DFT results

rhombohedral KNbO3 [R3m], +1% uniaxial strain along [11-20]
functional: GGA-PBE
remark: doubtful
first-shell Nb bond distance (max.): 1.944 Å

PbSi5N8 [R-3m, No. 166], under biaxial strain of -1.5% in the (0001) plane
functional: GGA-PBE
out-of-plane strain normal to (0001): 0.561 %

SrNi2As2 [P4/nmm]
functional: GGA-PBEsol
density of electronic states g(E) within roughly 0.2 eV on either side of the Fermi level: 0.643 states/eV per atom

CdB4Ge [Pmmm]
functional: MACE-MPA-0 (machine-learned potential)
remark: doubtful: it relaxed to a cell whose proportions differ from the given one's by over 8%
mean atomic volume: 11 A^3/atom

pyrochlore Bi2Sn2O7 [Fd-3m], +2% uniaxial strain along [001], other dimensions held
functional: GGA-PBE
electron effective mass: 0.39 mₑ

Fe3CoPtNi [P3m1, No. 156], under biaxial strain of -1.5% in the (0001) plane
functional: DFT-LDA
lattice parameter a: 3.902 Å
c-axis lattice parameter: 5.010 Å
calculated density: 12.07 g/cm3
mean nearest-neighbour distance: 2.345 Å
shortest Pt–neighbor distance in the first coordination shell: 2.500 Å
first-shell Pt bond distance (max.): 2.719 Å

In2GaAlN4 [P3m1, No. 156]
functional: PET-MAD-S 1.6 (machine-learned potential)
enthalpy of formation: -0.5 eV/atom

Fe2CoNi [Amm2, No. 38]
functional: MACE-MPA-0 (machine-learned potential)
remark: doubtful: it relaxed to a cell whose proportions differ from the given one's by over 8%
enthalpy of formation: 0.0 eV/atom

wurtzite AlAs [P63mc]
functional: GGA-PBEsol
C33: 147.3 GPa
C44: 31.09 GPa
Poisson's ratio (Voigt–Reuss–Hill average): 0.275
theoretical Vickers hardness (Hv, empirical model): 5.768 GPa
longitudinal sound speed in the polycrystalline material: 5.775 km/s
shear sound speed (polycrystalline): 3.215 km/s
experimental value: AlAs (F-43m): Poisson's ratio = 0.27, longitudinal speed of sound = 5.7 km/s (approximate, derived from GaAs/AlAs superlattice line frequencies with elastic model, along growth axis, Raman folded acoustic phonons); AlAs (zincblende, F-43m): hardness = 505 kgf/mm²

CaZrPd4P4 [C2/m, No. 12]
functional: SevenNet-0 (machine-learned potential)
remark: doubtful: it relaxed to a cell whose proportions differ from the given one's by over 8%
modulus of rigidity (Hill average): 17.66 GPa
Young's modulus (Voigt–Reuss–Hill average): 50.49 GPa
Poisson's ratio (Voigt–Reuss–Hill average): 0.429
longitudinal sound speed in the polycrystalline material: 4.579 km/s
shear sound speed (polycrystalline): 1.610 km/s
Debye temperature from elastic constants: 213.6 K

GaAl2As2P [P3m1]
functional: r²SCAN
enthalpy of formation: -0.6 eV/atom

Si2GeO6 [C222, No. 21], under biaxial strain of +1.2% in the (100) plane
functional: rigid-ion Morse (force field)
mean atomic volume: 15 A^3/atom

cubic SrF2 [Fm-3m], -1% biaxial strain in the (110) plane
functional: PET-OMat-S (machine-learned potential)
elastic strain energy: 1.194 meV/atom
average in-plane normal stress (+ tensile, − compressive): -1.157 GPa

Be4TeO7 [F-43m], -1.5% biaxial strain in the (111) plane
functional: HSE06@PBE
calculated band gap Eg: 3.5 eV

WMoO4 [P-3m1, No. 164]
functional: DFT-LDA
reciprocal of the direction-averaged inverse hole effective mass: 0.512 mₑ

CaMg2Bi2 [P-3m1, No. 164]
functional: HSE
calculated band gap Eg: 1.1 eV

CuCdGaO3 [P3m1, No. 156], pressure: 4 GPa
functional: r²SCAN
mean atomic volume: 11 A^3/atom

dicobalt silicide (Co2Si) [P63/mmc, No. 194], pressure: 16 GPa
functional: AM05
calculated band gap Eg: 0.0 eV
experimental value: Co2Si (Pnma) at ambient pressure: band gap = 0 eV (metallic, no gap)

spinel cadmium indium selenide [Fd-3m, No. 227], +0.8% [111] uniaxial strain
functional: GGA-PBE
mean atomic volume: 28 A^3/atom

Sc5N4P [C2/m, No. 12]
functional: PET-OMAD-S (machine-learned potential)
remark: without LO-TO splitting
highest optical phonon frequency at Γ: 571 cm⁻¹

ZnSiO3 [Pmn21]
functional: SevenNet-l3i5 (machine-learned potential)
enthalpy of formation: -2.1 eV/atom
experimental value: ZnSiO3 (phase not stated): formation enthalpy = -1263 kJ/mol (298 K)

RuNi2AgAl4 [R-3m, No. 166], under biaxial strain of +2.4% in the (0001) plane
functional: GGA-PBE
lattice parameter a: 4.326 Å
c-axis lattice parameter: 20.70 Å
calculated density: 6.450 g/cm3
mean nearest-neighbour distance: 2.511 Å
shortest Al–neighbor distance in the first coordination shell: 2.466 Å
first-shell Al bond distance (max.): 3.115 Å

HfTiC2 [P4/mmm]
functional: MACE-MPA-0 (machine-learned potential)
wavenumber of the lowest-lying optical phonon at the Brillouin zone centre (negative if imaginary): 196.6 cm⁻¹

Ti2CN [P4/mmm], +3% biaxial strain in the (001) plane
functional: GGA-PBEsol
lattice parameter a: 3.093 Å
c-axis lattice parameter: 4.201 Å
calculated density: 5.032 g/cm3
mean nearest-neighbour distance: 2.100 Å
shortest N–neighbor distance in the first coordination shell: 2.100 Å
first-shell N bond distance (max.): 2.187 Å